Simulation summary

rev-vdW-DF2 run on hydroxylated α-cristobalite SiO₂(101) (single silanols, 4.9 OH/nm²), band of the Hf-O stretch of O bonded to Hf and Mg (mixed with the Mg-O stretch of O bonded to Hf and Mg; one mode per cell) at the reacting site after the step Mg-O-H* + HfCl4 → Mg-O-HfCl3* + HCl (earlier: MgCp2 binds at O-H and loses Cp as CpH, then H2O replaces the grafted group's Cp with OH, releasing CpH), 1.6 nm² cell (remark: the product may have lower forms) finished: mean bond distance of the stretching bonds = 1.836 Å